DFT results

Na3ScO3 [#221] / rSCAN / calculated minimum direct band gap 2.657 eV
CaPdAuZn [R3m], on the lattice of CaPdCuZn / vdW-DF / DOS within ~0.2 eV of EF 0.343 states/eV per atom / average vF 7.942 10⁵ m/s
Ga7P2As5 [#160] / GFN1-xTB (tight binding) / volume 23.5 A^3/atom
Zr2SnSe3Te3 [#156] / rVV10 / bulk modulus 30 GPa
RhNiZn2 [#123] / vdW-DF3-opt2 / calculated VBM–CBM gap 0.00 eV
Ag2PbSe2O8 [R-3m] / r2SCAN (remark: without LO-TO splitting) / highest phonon wavenumber at q = 0 (without LO–TO splitting) 855 cm^-1
Ba5SrS2Se4 [C2/m] / PBEsol (remark: without LO-TO splitting) / highest phonon wavenumber at q = 0 (without LO–TO splitting) 209 cm^-1
BaSr2Zn [#139] / r2SCAN / lowest optical phonon frequency at Γ (imaginary shown as negative) 47.14 cm^-1